With DFT (PBEsol), we obtain for BiGe2O10Sb3 in P1 a hole mass (harmonic mean over directions) of 2.132 m_e and an energy of mixing from Bi2GeO5 and Sb2GeO5 in the Cmc21 structure of -0.989 meV/atom. Calculations on Sn2SiSe4 in Cm with TASK yield a hole mass (harmonic mean over directions) of 0.262 m_e. Calculations on RbKMg2BiSb in Imm2 with mBEEF (remark: doubtful) yield a hole mass (harmonic mean over directions) of 0.506 m_e. Calculations on Al2CO in I-42d with DFT (PBEsol) yield a hole mass (harmonic mean over directions) of 1.280 m_e, a shear modulus (Hill average) of 78.23 GPa, a Young's modulus (Hill average) of 201.7 GPa, an elastic constant C11 of 197.9 GPa and an elastic constant C12 of 147.8 GPa.